r²SCAN gives CaU3P4 (space group Cmmm) a Ca 3d contribution to N(E<sub>F</sub>) in states per eV per Ca atom of 0.23, a U 6d contribution to N(E<sub>F</sub>) in states per eV per U atom of 0.31, a U 5f contribution to N(E<sub>F</sub>) in states per eV per U atom of 1.43 and a P 3p contribution to N(E<sub>F</sub>) in states per eV per P atom of 0.089.